Simulation summary

Calculations on tetragonal AlTa in P4/mmm, tetragonal (on the lattice of TaRu) with GGA-PBEsol yield a N(E) within ~0.2 eV of E_F of 0.684 states/eV per atom and a ⟨v_F⟩ of 5.241 10⁵ m/s.